Calculations on SrCa2(PO4)2 in R-3 with HSE06 yield a magnetization M of 0.0 μ_B/atom.
Calculations on Mn3Os13 in Amm2 with r²SCAN yield a magnetization M of 0.1 μ_B/atom.
With r²SCAN+rVV10, we obtain for Nd5AlTe4 in I4/m (remark: 4f moments left out) a magnetization M of 0.0 μ_B/atom.
With r²SCAN, we obtain for VB3 in C2/m a magnetization M of 0.0 μ_B/atom.
With HSEsol, we obtain for wurtzite ZnTe in P6_3mc a magnetization M of 0.0 μ_B/atom.
Calculations on Hg2CdTe2S in Cmc21 with r²SCAN+rVV10 yield a magnetization M of 0.0 μ_B/atom.
Calculations on TaIr5 in Cmmm with r²SCAN+rVV10 yield a magnetization M of 0.0 μ_B/atom.
With r²SCAN+rVV10, we obtain for ZrNi2Be3 in P6/mmm (remark: the magnetic order is undecided) a magnetization M of 0.1 μ_B/atom.
Calculations on CuBC4N4 in P-43m with optB86b-vdW yield a magnetization M of 0.0 μ_B/atom.
Calculations on RbCuMnS2 in Cmme with r²SCAN yield a magnetization M of 0.0 μ_B/atom.
Calculations on Y3NiSn2 in Pnma with r²SCAN+rVV10 (remark: the magnetic order is undecided) yield a magnetization M of 0.1 μ_B/atom.
With r²SCAN, we obtain for Fe2Al in P-3m1 a magnetization M of 1.6 μ_B/atom.